First-principles data

ordered CdS0.8Se0.2 (R3m, no. 160); PBEsol+D3(BJ) (remark: doubtful: it includes the strain energy of another functional's geometry); E_form: -0.60 eV/atom